{"compound": "gaseous PCl2(NEt2)⁻", "system": "doublet, anion of: dichloro(diethylamino)phosphine", "method": "ωB97X-D3(BJ)", "shortest centre–ligand P–Cl bond distance [Å]": 2.451, "longest P–Cl distance from the central atom to a ligand [Å]": 2.479, "P-N internuclear distance [Å]": 1.669, "Cl–P–Cl valence angle [deg]": 173, "bond angle ∠(Cl–P–N) [deg]": 93}